Computed values

gas-phase abstraction Ir(EtCp)(CO)2 + H → Ir(cyclo[C(CH2CH2)CHCHCHCH])(CO)2 + H2 by ωB97X-D3(BJ) -> Hirshfeld partial charge on the Ir atom of the first product 0.04 e, d(H–H) of the new bond in the second product 0.76 Å, Mayer bond index for the second product's new H-H bond 1.00